When NH3 attack on cluster-modeled low-k organosilicate (Si(OSiH3)2(CH3)-OSiH3) in water with Si-O bond rupture (3 additional explicit water molecules, 1 M etchant, associative mechanism) is calculated with PBE0-D3(BJ)/SMD//B3LYP-D4 (remark: this method missed its lab check), the Gibbs free energy of the reactant complex relative to the separated reactants at 25 °C is 34.0 kJ/mol, the Gibbs energy of activation Δ‡G for TS1 measured from the isolated reactants (formation of the Si-N bond, 25 °C) is 72.8 kJ/mol, the relative Gibbs energy of the intermediate adduct (25 °C, separated reactants taken as zero) is 68.2 kJ/mol, the G(TS2) − G(separated reactants) for the Si–O bond-breaking step at 25 °C is 131.8 kJ/mol and the Gibbs free energy of the product complex relative to the separated reactants at 25 °C is 72.8 kJ/mol.

When H ingress at the Si-terminated (111) face of CoSi2 (2.0 × 10¹⁴ H atoms/cm², from the preferred subsurface site in the top 2.58 Å to the preferred site 2.58–5.16 Å deep, tunneling not included) is calculated with r2SCAN+rVV10 + harmonic transition-state theory on rescaled rev-vdW-DF2 geometries and vibrations (remark: not checked against measurements; the thin clean slab is slightly more stable with its upper planes slid), the lg(k/s⁻¹) at 200 °C is 10.7, the lg(k/s⁻¹) at 300 °C is 11.2 and the lg(k/s⁻¹) at 400 °C is 11.6.

When the gas-phase reaction RuCp2 + H2 → RuCpH + CpH is calculated with CCSD(T)//PBE0-D3(BJ) (remark: not checked against measurements; the saddle lies below the separated products; oxidative addition wasn't searched), the enthalpy of activation at 298 K (one step, relative to separated reactants) is 198.5 kJ/mol.

When a Sn(La) center in hexagonal La2O3 is calculated with DFT-HSE06 (remark: this method missed its lab check), the highest stable charge state is 1 e and the lowest value of q among the stable charge states is -1 e.

We ran r2SCAN molecular dynamics on the recoil ejection of F from the surface of bare p(2×2) buckled-dimer (100) surface of silicon modified by adding 6.8 fluorine atoms per square nanometer (single trajectory, topmost F bonded to 1 surface Si atom and given 6.918 eV of kinetic energy along the outward normal, 1.18 nm² supercell, T = 0 K) and found that its maximum restoring force F_max on F is 4.16 eV/Å, its outward normal displacement of F at peak force is 0.53 Å, its angle between the flight direction and the surface normal as the F comes clear is 19 deg, its kinetic energy of the outgoing fluorine atom transverse to the surface normal as it comes free is 0.08 eV, its substrate kinetic energy as the fluorine atom escapes from the surface is 0.31 eV and its Δr_max of the slab atoms as the ejected F comes clear is 0.55 Å.

When the reaction Rh(hfac)(CO)* → Rh(CO)* + hfac* on Rh(111) (hfac: hexafluoroacetylacetonate) is calculated with optB88-vdW//rev-vdW-DF2 (remark: the same calculation in rev-vdW-DF2 missed its lab check), the barrier height from the adsorbed reactant to the transition state is 0.72 eV.

When the asymmetric Σ75 grain boundary (3 -4 0)/(2 -11 10) (52.2°) of Ir (fcc) with O at the interface (lowest-energy configuration from the search, coverage 5.41 nm⁻²) is calculated with r2SCAN + Landauer transport (remark: this method missed its lab check on pure metals' clean boundaries; the solute changed the boundary's structure; a lower structure may exist), the excess specific resistance relative to the clean boundary is 0.129 fΩ m², the specific resistance is 0.716 fΩ m², the average electron reflection coefficient, incident from the (3 -4 0) grain is 59.5 %, the average electron reflection coefficient, incident from the (2 -11 10) grain is 58.9 % and the G/A (Landauer) is 0.8267 ×10¹⁵ S/m².

When the initial uptake of MoCl5 with no inhibitor on clean Pt(111) vs. amorphous SiO2 with 4.1 OH/nm² (precursor pressure of 10 Pa) is calculated with transition-state theory on rev-vdW-DF2//r2SCAN+rVV10 (no better than guessing on published processes) (remark: this method missed its lab check on sticking probabilities; first steps on ideal surfaces, not a film's selectivity; one patch of a glass that a learned potential made; the slab has a lower form; this approach missed its lab check on selectivity; uptake on Pt(111) may be too high; uptake on SiO2 may be too low), the log10(R_Pt(111)/R_SiO2) for uptake at 250 °C is 2.0 and the log10(R_Pt(111)/R_SiO2) for uptake at 400 °C is 2.5.

We ran r2SCAN+rVV10 on the reaction SiH2CH3* + H* → SiH2* + CH4(g) (elimination from an adsorbed fragment; the group's CH3 leaves with the other site's H) at two bonded surface atoms (Ge-SiH2CH3 and Ge-H) on H-terminated Si(110) (except at the reaction site) (1.25 nm² surface cell) (remark: not checked against measurements) and found that its activation barrier (from the start of the path) is 2.56 eV.

We ran B2GP-PLYP-D3(BJ)//ωB97X-D3(BJ) on the gas-phase dissociation AlMe3(py) → AlMe2(py) + CH3 (py: pyridine) (remark: not checked against measurements) and found that its bond dissociation energy at 0 K is 3.17 eV.

When the gas-phase dissociation BCl3(NHMe2) → BCl2(NHMe2) + Cl is calculated with B2GP-PLYP-D3(BJ)//ωB97X-D3(BJ) (remark: not checked against measurements), the bond dissociation energy at 0 K is 4.91 eV.

We ran ωB97M-V//ωB97X-D3(BJ) on the reaction SiHFBr⁺(g) → SiFBr⁺(g) + H(g) (remark: not checked against measurements) and found that its 0 K dissociation energy is 3.79 eV.

We ran harmonic transition-state theory on r2SCAN+rVV10//rev-vdW-DF2 on the dissociation step *CCHC(C)CHCCHC → *CHCCHC(C)CHC + *C on the (10-11) facet of Ru (remark: the same calculation in rev-vdW-DF2 missed its lab check on barriers) and found that its log10 of the rate constant of the forward reaction in s⁻¹ at 200 °C is 1.2, its log10 of the rate constant of the forward reaction in s⁻¹ at 300 °C is 3.3, its log10 of the rate constant of the forward reaction in s⁻¹ at 400 °C is 4.8 and its log10 of the reverse rate constant in s⁻¹ at 300 °C, per site at unit coverages is -0.8.

When an N atom (bonded to 4 Ti at 1.95 to 2.12 Å; 2.2 Å from the defect's centre; in the electrode's outer plane) at a Ti vacancy (in the electrode's outer plane) in a stack of monoclinic HfO2(010) between TiN(001) electrodes is calculated with r2SCAN ΔSCF (remark: atoms' shifts narrowly missed their lab check; one small model of the interface; the stack has a lower, rebuilt form), the N 1s CLS vs. the same atom with the defect absent is -0.67 eV.

We ran DFT-PBEsol on cubic zinc-blende AlN with 12.5% of the cations substituted by B (relaxed lattice parameters and positions (zero stress), one Al42B6N48 SQS, no configurational averaging) (remark: the same calculation in HSE06 missed its lab check) and found that its calculated band gap Eg (counting any defect levels) is 3.05 eV.

We ran r2SCAN+rVV10 on an N atom (bonded to N and 5 Ti of the surface) of adsorbed atomic N on bare TiN(100) (coverage 0.86 per nm²) (remark: a bond of the surface opens) and found that its N–N bond length to the surface is 1.40 Å, its minimum N–Ti bond distance to the substrate is 2.14 Å, its d_max(N–Ti) to the surface is 2.19 Å and its height above the topmost non-hydrogen atom of the adsorbate-free surface is 0.0 Å.

When the electron-induced loss of a singly charged oxygen cation from gas-phase MoOCl3 leaving neutral MoCl3 and 2 free electrons is calculated with CCSD(T)//ωB97X-D3(BJ) (remark: not checked against measurements; some of this molecule's thresholds have a large triples correction), the thermochemical reaction threshold ΔE(0 K) is 19.65 eV.

We ran RPBE//rev-vdW-DF2 on CH3CO* → CH3* + CO* on W(110) (remark: not checked against measurements) and found that its energy of reaction with all species adsorbed separately is 0.04 eV.

When HfAg [No. 129] (r2SCAN-relaxed structure) is calculated with PBEsol + Boltzmann transport with a constant mean free path (remark: not checked against measurements), the [ρ(B) − ρ(0)]/ρ(0) (orbital, B ⊥ J, mean of three axes, Bλ = 100 T nm) is 0.53 %, the [ρ(B) − ρ(0)]/ρ(0) (orbital, B ⊥ J, mean of three axes, Bλ = 1000 T nm) is 22 %, the orbital Δρ∥/ρ0 averaged over three axes at Bℓ = 100 T·nm is 0.32 % and the orbital Δρ∥/ρ0 averaged over three axes at Bℓ = 1000 T·nm is 12 %.

When gaseous SiH2Cl⁺ (singlet, cation of: chlorosilyl radical) is calculated with ωB97X-D3(BJ), the Si–H interatomic distance (central atom to ligand) is 1.466 Å, the R_Si–Cl is 1.943 Å, the Cl–Si–H angle is 118 deg and the ∠H–Si–H is 123 deg.

When SiH3CH3 adsorbed on Ni-terminated δ-Ni2Si(100) (axes b < a < c) is calculated with r2SCAN+rVV10//rev-vdW-DF2 (remark: the same calculation in rev-vdW-DF2 missed its lab check on binding energies), the harmonic-oscillator adsorption free energy at 10 Pa, 200 °C is -0.90 eV, the harmonic-oscillator adsorption free energy at 10 Pa, 300 °C is -0.66 eV and the harmonic-oscillator adsorption free energy at 10 Pa, 400 °C is -0.42 eV.

We ran harmonic transition-state theory on optB88-vdW//rev-vdW-DF2 on CH2NH2(ads) → CHNH2(ads) + H(ads) on Si-terminated tetragonal WSi2(112) (remark: the same calculation in rev-vdW-DF2 missed its lab check on barriers; the barrier may be too low, as DFT didn't follow the whole path) and found that its log10 of the rate constant of the forward reaction in s⁻¹ at 200 °C is 1.9, its log10 of the rate constant of the forward reaction in s⁻¹ at 300 °C is 3.9 and its log10 of the rate constant of the forward reaction in s⁻¹ at 400 °C is 5.4.

We ran DD-r2SCAN on a Zr(i) center in monoclinic ZrO2 [No. 14] (minimum-energy configuration at every charge state) (remark: the supercell may bias an open shell's anisotropy; not checked against measurements) and found that its lowest eigenvalue of the elastic dipole tensor in charge state +3, with the Fermi level at the VBM (positive for lattice expansion) is 13.1 eV, its median eigenvalue of Pij for q = +3 and EF = Ev (positive = lattice expansion) is 25.9 eV and its largest principal value of the elastic dipole tensor in charge state +3 with the Fermi level at the VBM (positive for lattice expansion) is 29.6 eV.

When the loss of one H atom from adsorbed CH3CHOH to the Cu(111) surface, leaving CH3CHO* and H* is calculated with rev-vdW-DF2 (remark: this method missed its lab check), the barrier height from the adsorbed reactant to the transition state is 0.64 eV.

We ran DFT (LDA) on wurtzite AlN with Sc on 41.7% of the cation sites, with the dopants filling whole columns along c (stress-free, Al28Sc20N48 cell) (remark: the same calculation in r2SCAN+rVV10 missed its lab check) and found that its electromechanical coupling coefficient k_t² is 36.5 %.

We ran ωB97M-V//ωB97X-D3(BJ) on AsH2(NH2)(g) dissociating to AsH2(g) and NH2(g) (remark: not checked against measurements) and found that its bond dissociation energy at 0 K is 2.69 eV.

When the aqueous conversion of [Co(CN)(H2O)5]⁺ (octahedral, quartet, ligand bound by 1 C) to [Co(CN)(H2O)4]⁺ (trigonal bipyramidal, quartet, ligand bound by 1 C) (balanced by liquid water; ligand, in any protonation state: cyanide) is calculated with PBE0-D3(BJ)/SMD//B3LYP-D4 with no outer waters (remark: not checked against measurements), the standard Gibbs energy change (ΔG°, 25 °C) is 11.6 kJ/mol.

When S on O's site in monoclinic HfO2 [P21/c] (on the O site with 3 Hf neighbours at a mean 2.08 Å, net spin 0 μB at charge +4 and 1 μB at charge +3, in a metastable form at charge +3) is calculated with HISS (remark: it has rearranged away from the named sites; the same atoms are lower as another defect; a lower electronic state was found; one charge is never the lowest (negative U); the host also self-traps holes; such values missed their lab check), the optical ionization energy (vertical) for hole detrapping from charge +4 is 4.69 eV.

When the gas-phase protolysis Ni(acac)2 + N2H4 → Ni(NH2NH)(acac) + Hacac (Hacac: acetylacetone (enol), acac: acetylacetonate) is calculated with ωB97M-V//ωB97X-D3(BJ) (ωB97X-V for some structures) (remark: this method missed its lab check on transition metals' reaction enthalpies; a ground state's spin is unsure), the ΔH_rxn at 298 K is 76.8 kJ/mol, the reaction Gibbs energy ΔrG at 100 °C and 1 bar is 77.5 kJ/mol, the reaction Gibbs energy ΔrG at 200 °C and 1 bar is 76.9 kJ/mol, the reaction Gibbs energy ΔrG at 300 °C and 1 bar is 76.3 kJ/mol and the reaction Gibbs energy ΔrG at 400 °C and 1 bar is 75.6 kJ/mol.

When cyclo[CH2CH2CH2CH2CH2CH2] adsorbed on Si-terminated TiSi(210) (axes b < c < a) is calculated with r2SCAN+rVV10//rev-vdW-DF2 (remark: the same calculation in rev-vdW-DF2 missed its lab check), the ΔE_ads (negative for stable adsorption) is -0.63 eV and the formation energy w.r.t. CH4(g) + H2(g) is 3.72 eV.

We ran CCSD(T)//PBE0-D3(BJ) on the gas-phase reaction Mo(OH)5 → Mo(OH)4 + OH (remark: not checked against measurements) and found that its BDE_298 is 355.9 kJ/mol.

We ran B2GP-PLYP-D3(BJ)//ωB97X-D3(BJ) on the gas-phase dissociation RuCpCl(CO) → RuCp(CO) + Cl (remark: not checked against measurements) and found that its bond dissociation energy at 0 K is 4.16 eV.